Crystal, System, Functional, Remark, Result
gaseous Pt(CO)2(PH3), name: dicarbonyl(phosphine)platinum, ωB97M-V//ωB97X-D3(BJ), not checked against measurements, IE_v 8.41 eV; AIE 7.63 eV; EA_vert 0.45 eV; adiabatic electron affinity (EA_a) 0.62 eV; vertical detachment energy of the anion 0.75 eV
gaseous La(OMe)2, name: dimethoxolanthanum, r2SCAN-D4//ωB97X-D3(BJ), not checked against measurements, IE_v 4.95 eV; AIE 4.78 eV; EA_vert 0.46 eV; adiabatic electron affinity (EA_a) 0.45 eV; vertical detachment energy of the anion 0.51 eV
gaseous RuCl2(CO)3, name: tricarbonyldichlororuthenium, r2SCAN-D4//ωB97X-D3(BJ), not checked against measurements, IE_v 9.47 eV; AIE 9.34 eV; EA_vert 2.33 eV; adiabatic electron affinity (EA_a) 2.88 eV; vertical detachment energy of the anion 3.21 eV
gaseous MgCp, name: (cyclopentadienyl)magnesium, CCSD(T)//ωB97X-D3(BJ), not checked against measurements, IE_v 6.76 eV; AIE 6.58 eV; EA_vert 0.80 eV; adiabatic electron affinity (EA_a) 0.95 eV; vertical detachment energy of the anion 1.85 eV
gaseous Sb(OEt), name: ethoxoantimony, ωB97M-V//ωB97X-D3(BJ), not checked against measurements, IE_v 7.75 eV; AIE 7.55 eV; EA_vert 1.05 eV; adiabatic electron affinity (EA_a) 1.18 eV; vertical detachment energy of the anion 1.24 eV
gaseous TiCl(OH)3, name: chlorotrihydroxotitanium, ωB97M-V//ωB97X-D3(BJ), not checked against measurements, IE_v 11.09 eV; AIE 10.50 eV; EA_vert 0.19 eV; adiabatic electron affinity (EA_a) 1.28 eV; vertical detachment energy of the anion 2.09 eV
gaseous B2(OH)4, name: tetrahydroxydiboron, ωB97M-V//ωB97X-D3(BJ), -, IE_v 10.91 eV
gaseous NiOF, name: fluorooxonickel, PBE0-D3(BJ)//ωB97X-D3(BJ), not checked against measurements; the double hybrid and the other functionals disagree, IE_v 11.87 eV
gaseous B(NMe3), name: (trimethylamine)boron, PBE0-D3(BJ)//ωB97X-D3(BJ), not checked against measurements, IE_v 5.54 eV; AIE 5.34 eV
gaseous SiHMe2, name: hydridodimethylsilicon, PBE0-D3(BJ)//ωB97X-D3(BJ), not checked against measurements, IE_v 7.73 eV; AIE 6.77 eV; EA_vert 0.24 eV; vertical detachment energy of the anion 1.33 eV
gaseous TaH3, name: tantalum trihydride, ωB97M-V//ωB97X-D3(BJ), not checked against measurements, IE_v 7.94 eV; AIE 7.74 eV; EA_vert 0.66 eV; adiabatic electron affinity (EA_a) 0.85 eV; vertical detachment energy of the anion 1.03 eV
gaseous GaHF, name: fluorohydridogallium, B2GP-PLYP-D3(BJ)//ωB97X-D3(BJ), not checked against measurements, IE_v 9.04 eV; AIE 7.90 eV; EA_vert 1.26 eV; adiabatic electron affinity (EA_a) 1.64 eV; vertical detachment energy of the anion 1.91 eV
gaseous PbF, name: lead monofluoride, CCSD(T)//ωB97X-D3(BJ), not checked against measurements, IE_v 7.57 eV; AIE 7.50 eV; EA_vert 0.88 eV; adiabatic electron affinity (EA_a) 0.97 eV; vertical detachment energy of the anion 1.03 eV
gaseous CoH2, name: cobalt dihydride, CCSD(T)//ωB97X-D3(BJ), not checked against measurements; lacks the spin-orbit correction, IE_v 10.06 eV
gaseous CoCl(CO)3, name: tricarbonylchlorocobalt, ωB97M-V//ωB97X-D3(BJ), not checked against measurements; a ground state's spin is unsure, IE_v 8.83 eV; AIE 8.23 eV; adiabatic electron affinity (EA_a) 1.68 eV
gaseous ZrCp(NH2), name: amido(cyclopentadienyl)zirconium, CCSD(T)//ωB97X-D3(BJ), not checked against measurements, IE_v 5.83 eV; AIE 5.80 eV; EA_vert 0.25 eV
gaseous BMe2(NEtMe), name: (ethylmethylamino)dimethylborane, CCSD(T)//ωB97X-D3(BJ), -, IE_v 8.97 eV
gaseous TaOI2, name: diiodooxotantalum, B2GP-PLYP-D3(BJ)//ωB97X-D3(BJ), not checked against measurements, IE_v 8.36 eV; AIE 8.00 eV
gaseous Cu(dmap), name: (1-dimethylamino-2-propoxo)copper, PBE0-D3(BJ)//ωB97X-D3(BJ), not checked against measurements; the double hybrid and the other functionals disagree, IE_v 7.04 eV
gaseous SOBr2, name: thionyl bromide, CCSD(T)//ωB97X-D3(BJ), not checked against measurements, IE_v 10.55 eV; AIE 10.29 eV; EA_vert 1.08 eV; adiabatic electron affinity (EA_a) 2.64 eV
gaseous AlH2(iPr), name: dihydrido(isopropyl)aluminium, PBE0-D3(BJ)//ωB97X-D3(BJ), -, IE_v 9.16 eV; AIE 8.22 eV
gaseous SnFBr3, name: tribromofluorotin, ωB97M-V//ωB97X-D3(BJ), not checked against measurements, IE_v 11.28 eV; AIE 10.64 eV; EA_vert 1.48 eV; adiabatic electron affinity (EA_a) 2.62 eV; vertical detachment energy of the anion 3.52 eV
gaseous SiH2(NHtBu)2, name: bis(tert-butylamino)silane (BTBAS), PBE0-D3(BJ)//ωB97X-D3(BJ), not checked against measurements, IE_v 7.99 eV; AIE 7.72 eV
gaseous InH(OiPr), name: hydrido(isopropoxo)indium, PBE0-D3(BJ)//ωB97X-D3(BJ), not checked against measurements, IE_v 7.63 eV; AIE 6.72 eV; EA_vert 1.23 eV; adiabatic electron affinity (EA_a) 1.78 eV; vertical detachment energy of the anion 2.13 eV